Within r2SCAN, a Sr substitutional on La (Sr_La) (13-fold site) in Mg3La4Y (No. 123) (1 of 16 replaced) is found to have a unit-cell parameter a of 3.963 Å, a c lattice constant of 16.78 Å, an average bond length at the dopant site (13 nearest neighbors) of 3.783 Å and an atomic volume change ΔΩ/Ω0 of 0.939 %.
Within r2SCAN, Sc3Ru2Cu (P4/mmm) is found to have a unit-cell parameter a of 3.237 Å, a c lattice constant of 9.471 Å, a ρ of 6.701 g/cc, a mean NN distance of 2.746 Å and a smallest interatomic separation of 2.711 Å.
A Sr substitutional on Ti (Sr_Ti) in hexagonal titanium diboride (1 of 8 replaced) was studied in r2SCAN, where its unit-cell parameter a equals 3.068 Å, its c lattice constant equals 3.374 Å, its average bond length at the dopant site (12 nearest neighbors) equals 2.542 Å and its atomic volume change ΔΩ/Ω0 equals 7.681 %.
Within r2SCAN, an Ag substitutional on Au (Ag_Au) in Rb3AuSn4 (No. 59) (1 of 4 replaced) is found to have a unit-cell parameter a of 7.264 Å, a unit-cell edge length b of 13.20 Å, a c lattice constant of 6.639 Å, an average bond length at the dopant site (4 nearest neighbors) of 2.832 Å and an atomic volume change ΔΩ/Ω0 of 0.223 %.
Within HSE06, Pb4SnSSe4 (I4/m) is found to have a unit-cell parameter a of 9.643 Å, a c lattice constant of 6.111 Å, a ρ of 7.572 g/cc, a mean NN distance of 2.990 Å and a smallest interatomic separation of 2.979 Å.
Within r2SCAN, TaFe2Al (No. 123) is found to have a unit-cell parameter a of 2.974 Å and a c lattice constant of 5.786 Å.
Within r2SCAN, Ca4Cu3Zn (No. 25) is found to have a unit-cell parameter a of 4.236 Å, a unit-cell edge length b of 4.245 Å and a c lattice constant of 10.80 Å.
TaPt2S2Se4 (P3m1) was studied in r²SCAN+D3(BJ), where its unit-cell parameter a equals 3.589 Å and its c lattice constant equals 17.13 Å.
RuSn (No. 65) was studied in PBEsol, where its unit-cell parameter a equals 5.561 Å, its unit-cell edge length b equals 9.629 Å, its c lattice constant equals 4.323 Å, its ρ equals 9.459 g/cc, its mean NN distance equals 2.707 Å and its mean nearest-neighbour (NN) distance of ruthenium for a coordination number of 10 equals 2.745 Å.
Within PBEsol, a Pt substitutional on Pd (Pt_Pd) in NdPdSb2 (No. 129) (x_Pt = 25%) (remark: doubtful: the k-mesh, or the interpolation on it, may be too coarse) is found to have a unit-cell parameter a of 4.409 Å, a c lattice constant of 9.690 Å and an atomic volume change ΔΩ/Ω0 of -0.067 %.
Within r2SCAN, GaIn3Sb2PAs (No. 6) is found to have a unit-cell parameter a of 7.563 Å, a unit-cell edge length b of 4.373 Å, a c lattice constant of 7.581 Å, a ρ of 5.377 g/cc, a mean NN distance of 2.594 Å and a mean nearest-neighbour (NN) distance of phosphorus for a coordination number of 4 of 2.574 Å.
Within r2SCAN, Sc3Ru2Pt (No. 164) is found to have a unit-cell parameter a of 4.546 Å and a c lattice constant of 11.13 Å.